Simulation summary

According to MACE-MPA-0+D3(BJ) (machine-learned potential), N2OTi2 (space group Cmc21) has a bulk modulus of 30 GPa.
According to MACE-MPA-0 (machine-learned potential), Cd2Hg3SeTe4 (space group Imm2) has a bulk modulus of 35 GPa.
At the MACE-MPA-0 (machine-learned potential) level, GaInN3Sc (space group Cm) shows a bulk modulus of 119 GPa.
At the GGA-PBE level, Ag shows a bulk modulus of 92 GPa. In experiments on it, the bulk modulus is 100 GPa (approximate value).
At the MACE-MPA-0 (machine-learned potential) level, ordered PbTe0.75S0.25 (space group Pm-3m) shows a bulk modulus of 39 GPa.
At the PET-OMat-S (machine-learned potential) level, RuCoSi2 (space group P4/mmm) shows a bulk modulus of 223 GPa.
At the GGA-PBEsol level, ordered TaAs0.5P0.5 (space group Imm2) shows a bulk modulus of 205 GPa.
According to GGA-PBEsol, AlO6ScY2 (space group R-3) has a bulk modulus of 155 GPa.
At the PET-MAD-S 1.6 (machine-learned potential) level, Pt shows a bulk modulus of 215 GPa. In the lab, Pt (Fm-3m) shows a bulk modulus of 278.3 GPa (298 K, isothermal).
According to PET-OMat-S+D3(BJ) (machine-learned potential), MoSe3Te3W2 (space group Cm) has a bulk modulus of 56 GPa.
At the GGA-PBEsol level, HgTe (space group F-43m) shows a bulk modulus of 42 GPa. When it is measured, the bulk modulus is 42.3 GPa (zincblende).
According to GGA-PBE, MoGeSi (space group I4mm) has a bulk modulus of 181 GPa.
At the SevenNet-l3i5 (machine-learned potential) level, Li3NaNb4O12 (space group R3) shows a bulk modulus of 77 GPa.
According to PET-OMAD-S (machine-learned potential), C2N3Zr5 (space group R-3m) has a bulk modulus of 230 GPa.
According to GFN1-xTB (tight binding), Mo4S7Se (space group P3m1) (remark: doubtful: it relaxed to a cell whose proportions differ from the given one's by over 8%) has a bulk modulus of 52 GPa.
According to PET-OMAD-S+D3(BJ) (machine-learned potential), AgSe2Y (space group P3m1) has a bulk modulus of 66 GPa.
At the PET-OMat-S (machine-learned potential) level, AlGa2In3N6 (space group Cm) shows a bulk modulus of 142 GPa.
According to GGA-PBE, ZnHfO3 (space group R3c) has a bulk modulus of 164 GPa.
At the SevenNet-0 (machine-learned potential) level, HgSeSn3Te3 (space group Amm2) shows a bulk modulus of 22 GPa.
At the MACE-MPA-0 (machine-learned potential) level, Ba4Si3GeO12 (space group P1) shows a bulk modulus of 52 GPa.
According to MACE-MPA-0 (machine-learned potential), C6HfNb3Ti2 (space group C2/m) has a bulk modulus of 290 GPa.
At the GGA-PBE level, AgCuI4Na2 (space group P-42m) shows a bulk modulus of 18 GPa.
At the PET-OMat-S (machine-learned potential) level, Al7As2P3Sb2 (space group P1) shows a bulk modulus of 66 GPa.
At the MACE-MPA-0 (machine-learned potential) level, Ga3GeTa12 (space group Fm-3) shows a bulk modulus of 122 GPa.